An Au_i center in wurtzite AlN [P63mc] (charge +1) was studied in DFT-HSE06, where its shortest Au–N interatomic distance equals 1.95 angstrom, its distance between Au and its 2nd closest neighboring N atom equals 2.07 angstrom, its shortest Au–Al interatomic distance equals 2.23 angstrom and its distance between Au and its 2nd closest neighboring Al atom equals 2.36 angstrom.